DFT results

Formula, System, Theory, Remark, Result
"In-Ga-Zn oxide (amorphous, 2:1:1 metal atomic ratio)", "In atom (with a share of the trapped electrons; neighbours O at 2.13, 2.18, 2.23 and 2.28 Å; H at 2.10 Å; nearest metal In at 3.02 Å; 1.98 Å from the defect) at an O vacancy holding one H (charge -1; as H on metal; the missing O was bonded to 2 In and 1 Ga; nearest metals In at 2.0 Å, In at 2.1 Å, Ga at 2.1 Å, Zn at 2.7 Å and Zn at 3.2 Å)", LAK on r2SCAN geometries, "such values missed their lab check, which had only other elements; a learned potential made the glass; it may ionize in a larger cell; metals trap two of the electrons, and in HSE06 such forms are almost never as stable as charge +1", ¹¹⁵In quadrupole coupling C_Q (eQV_zz/h) 199 MHz; asymmetry parameter of the nuclear quadrupole interaction 0.32
uncovered (110) surface of SnO2 in the rutile structure, "reaction Sn(SCH3)2* + CH3SH(g) → Sn(SCH3)3* + H* (on O) at a top Sn atom (originally bonded to 5 O), 1.29 nm² cell", RPBE//r2SCAN+rVV10, not checked against measurements; a state may be metastable; sensitive to the slab's thickness, ligand-uptake reaction energy -0.46 eV
O vacancy near the interface of orthorhombic HfO2(100) on amorphous SiO2, "1.9 Å into the amorphous SiO2 from interface 1, at a site bonded to 2 Si, Fermi level at the VBM of orthorhombic HfO2, against O2 molecules", DFT-HSE06, one site in one model; not checked against measurements, "ΔEf, charge state +1 4.37 eV; ΔEf, charge state 0 4.81 eV"
Pd in place of one Si atom in the top plane of the Co/Si-terminated CoSi(100) surface, -, rev-vdW-DF2, this method missed its lab check on pure metals, "impurity segregation energy, E(this site) − E(same site type 4.4 Å deep) -0.63 eV"
reaction AlH2(hfac)* → AlH(hfac)* + H* on Al/Cu-terminated η2-CuAl(001) (axes b < c < a), hfac: hexafluoroacetylacetonate, harmonic transition-state theory on optB88-vdW//rev-vdW-DF2, the same calculation in rev-vdW-DF2 missed its lab check on barriers, log10 of the forward rate coefficient in s⁻¹ at 200 °C 7.6; log10 of the forward rate coefficient in s⁻¹ at 300 °C 8.6; log10 of the forward rate coefficient in s⁻¹ at 400 °C 9.3; log10 of the reverse reaction rate per site in s⁻¹ at unit coverages and 300 °C 8.5; log10 of the reactive sticking coefficient at 300 °C 0.0
amorphous Al2O3 on amorphous InGaZn4O7, O atom (bonded to 2 Al at 1.77 to 1.79 Å and 1 In at 2.09 Å; bonded to the added In; 0.1 Å into the amorphous Al2O3 from the interface) at In on Al's site (charge 0; 0.9 Å into the amorphous Al2O3 from the interface) in a stack, HSE06 ΔSCF, atoms' shifts narrowly missed their lab check; one small model of the interface, "EB(O 1s, with defect) − EB(O 1s, same atom without defect) -0.42 eV"
Pca21-phase Hf0.5Zr0.5O2 doped with 6.25% La and 6.25% Gd (cation-site basis) and containing 3.12% compensating O vacancies (O-site basis), "stress-free, one quasi-random Hf14Zr14La2Gd2O62 cell", DFT-r2SCAN, not checked against measurements, lattice parameter a 5.298 Å; cell length b 5.112 Å; c 5.168 Å
"In-Ga-Zn oxide (amorphous, 1:3:6 metal atomic ratio)", "O atom (neighbours Zn at 1.91 Å (which has 4 O), Zn at 1.94 Å (4 O), In at 2.14 Å (5 O), In at 2.37 Å (4 O); 3.3 Å from the defect) at an O vacancy holding one H (charge -1; as H on metal; the missing O was bonded to 3 In and 1 Zn; nearest metals In at 2.1 Å, Zn at 2.3 Å, In at 2.4 Å, In at 2.4 Å and In at 3.1 Å)", LAK ΔSCF on r2SCAN geometries, "not checked against measurements; a learned potential made the glass; it may ionize in a larger cell; metals trap two of the electrons, and in HSE06 such forms are almost never as stable as charge +1; without the cell's charged background, about 0.2 eV higher per unit of positive charge", O 1s binding energy relative to the average for oxygen in the defect-free film -0.93 eV
amorphous indium zinc oxide with an atomic In:Zn ratio of 2:1, "O atom (bonded to 1 In and 2 Zn at 1.90 to 2.19 Å), defect-free, quenched sample 7", r2SCAN with semicore states, such values missed their lab check; a learned potential made the glass, ¹⁷O quadrupole coupling constant (C_Q) -2.05 MHz
V_Ga near the HfO2/(0001)-oriented GaN interface, "6.1 Å into the GaN from interface 1, the Ga face, (0001), of GaN against HfO2, at a site bonded to 4 N", DFT-HSE06, one site in one model; not converged with the cell's size; an unsure charge correction; this method missed its lab check, defect effective U parameter centered on charge state -1 0.14 eV; defect effective U parameter centered on charge state -2 0.12 eV
zircon (ZrSiO4), interstitial nitrogen atom (N_i), r2SCAN with HSE06 band edges, a lower state may be missing, ZPL energy for electron capture by the 0 charge state 3.51 eV; lattice relaxation energy for electron capture by the 0 charge state 1.63 eV; average phonon energy for electron capture in charge state 0 74 meV; lower limit of the Huang-Rhys parameter for electron capture at q = 0 21.9; classical electron capture barrier ΔEb (initial charge 0) 0.54 eV; 300 K emission peak width (FWHM) for capture of a CBM electron by the 0 charge state 0.87 eV
unmodified silver (111), "ordered monolayer of the phosphonic acid C6H2F5O3P (R-PO(OH)2 → RPO3H* + ½ H2, R = pentafluorophenyl), 3.97 molecules per nm², 2 per cell", optB88-vdW on rev-vdW-DF2 geometries, this kind of calculation missed its lab check; such changes were mostly too negative; noisy by about 0.05 eV, work-function modification Δϕ due to the coating 0.89 eV